- Sc2CoGaGe (space group C2/m), -4.5% uniaxial strain along [100]: MACE-MPA-0 (machine-learned potential) energy relative to the unstrained cell 13.71 meV/atom, uniaxial stress, positive in tension -5.893 GPa
- ZrCo₅ (space group #216), -2.4% axial strain in the [111] direction: SevenNet-l3i5 (machine-learned potential) energy relative to the unstrained cell 4.268 meV/atom, uniaxial stress, positive in tension -4.578 GPa